Computed values

amorphous Si30.1B7.5O44.3N18.1 by r2SCAN (remark: a learned potential made the glass) => static dielectric constant 4.75
amorphous Si31.7Ti3.3Y1.8O43.5N19.6 by r2SCAN (remark: a learned potential made the glass) => formation energy -2.307 eV/atom
amorphous arsenic-sulfur (36 at.% As and 64 at.% S) by r2SCAN (remark: a learned potential made the glass) => static dielectric constant 8.73
amorphous In-Al-Ga-Sn-O (cation ratio In:Al:Ga:Sn = 36:26:24:14) by r²SCAN with HSE06's shift (remark: a learned potential made the glass) => refractive index at 633 nm 1.942
amorphous silicon-nitrogen-oxygen (53 at.% Si, 39 at.% N and 8 at.% O, 2.537 g/cc) by r²SCAN+rVV10 (remark: a learned potential made the glass) => Young's modulus 160 GPa, mean bond length 1.891 Å, formation energy -0.945 eV/atom, pressure -5.7 GPa
amorphous (Zr0.73Hf0.19Si0.08)O2 by r²SCAN with HSE06's shift (remark: a learned potential made the glass) => theoretical Tauc gap 5.19 eV, refractive index at 633 nm 2.128
a-Si<sub>0.85</sub>Sr<sub>0.15</sub>O<sub>1.212</sub>N<sub>0.426</sub> by r2SCAN (remark: a learned potential made the glass) => static dielectric constant 6.58
amorphous Hf-Sr-Ti-O (cation ratio Hf:Sr:Ti = 60:33:7) by r2SCAN (remark: a learned potential made the glass) => static dielectric constant 16.1
amorphous Ti71Ta16Zr13 oxide by r2SCAN (remark: a learned potential made the glass) => static dielectric constant 24.7
amorphous iron-yttrium-boron (67 at.% Fe, 6 at.% Y and 27 at.% B) by r2SCAN (remark: a learned potential made the glass) => density 6.795 g/cm³, mean coordination 11.7, mean bond length 2.483 Å, formation energy -0.0201 eV/atom
amorphous Si-Ca-P-O (cation ratio Si:Ca:P = 68:16:16) by r²SCAN+rVV10 (remark: a learned potential made the glass) => density 2.359 g/cm³, Young's modulus 56.3 GPa, mean coordination of the cations 4.30, mean bond length 1.766 Å, formation energy -2.92 eV/atom
amorphous Al-Si-Mg-Sr-O (cation ratio Al:Si:Mg:Sr = 41:26:19:14) by r²SCAN+rVV10 (remark: a learned potential made the glass) => density 3.088 g/cm³, Young's modulus 90.0 GPa, mean coordination of the cations 4.61, mean bond length 1.963 Å, formation energy -3.15 eV/atom
amorphous In-Zn-Hf-O (cation ratio In:Zn:Hf = 66:28:6) by r2SCAN (remark: a learned potential made the glass) => static dielectric constant 16.2
amorphous Zr59Ta34Ti7 oxide by r²SCAN+rVV10 (remark: a learned potential made the glass) => density 6.349 g/cm³, Young's modulus 119 GPa, mean coordination of the cations 6.24, mean bond length 2.072 Å, formation energy -3.40 eV/atom
amorphous Al14.1Hf12Zr10.1O60.6N3.2 by r²SCAN with HSE06's shift (remark: a learned potential made the glass) => theoretical Tauc gap 4.73 eV, refractive index at 633 nm 2.031
amorphous Hf-La-Si-O (cation ratio Hf:La:Si = 59:35:6) by r²SCAN with HSE06's shift (remark: a learned potential made the glass) => theoretical Tauc gap 5.57 eV, refractive index at 633 nm 2.047